At the r2SCAN on HSE06 geometries level, a N–Y defect pair (NO–YZr) in ordered Hf0.5Zr0.5O2 (space group Pc, #7) (polar orthorhombic phase, Hf and Zr in alternate (001) planes, charge +1, spin 1/2, on the O site with 2 Hf and 1 Zr at a mean 2.11 Å, about C1 symmetry, nucleus: Zr with 7 O at 1.99 to 2.26 Å, 2.99 Å from the atom with the most spin) (remark: the isotropic part is numerically unsure by about 3 MHz; the isotropic part lacks core polarization; in a test radical the isotropic part was over 25% off the all-electron value) shows a ⁹¹Zr Fermi contact term A_iso of -5.50 MHz.
At the r²SCAN level, a vacant O site with Cl introduced at the defect near the boundary between Al2O3 and (001)-oriented Si (0.2 Å into the amorphous Al2O3 from interface 1, the upper (001) face of Si against Al2O3) (remark: one site in one model; the same calculation in HSE06 missed its lab check) shows a trap energy ET − EV for the +1/-1 transition, referenced to the Si valence band of 0.76 eV.